Compound	Symmetry	Functional	Remark	Bulk modulus B0 [GPa]
RhPt4Au4	I4/mmm	GGA-PBEsol	-	231
TiHfGaAl	Pmmm	GGA-PBEsol	-	122
Rb4Br3I	Cmmm	LC-ωPBE	-	12
Ga5AlNP5	Cm	PET-MAD-S 1.6 (machine-learned potential)	-	88
PtSiGe	Pmn21	GGA-PBEsol	-	147
CsPdO6Br	P312	GGA-PBEsol	-	57
MgZn2Al3	Cmmm	HSE	-	69
LuScCu2O2Se2	P4mm	PBEsol+U+D3(BJ)-ATM	-	106
In4AlPBi4	I-4m2	PET-OMAD-S (machine-learned potential)	-	40
W2IrCo	Pmmm	GGA-PBEsol	-	334
BaGeF4	P4/mmm	GGA-PBEsol	doubtful: the cell is unstable against strain in DFT	75
InAlPSb	P3m1	PET-OMat-S (machine-learned potential)	-	52
V4InC2Sb	P-6m2	SevenNet-0 (machine-learned potential)	-	152
V2HfWS8	Pmm2	HSE06+D3(BJ)	-	59
KNaZn2Sb2	P-3m1	PET-OMat-S (machine-learned potential)	-	25
ZrNbMoN3	P6322	MACE-MPA-0 (machine-learned potential)	-	327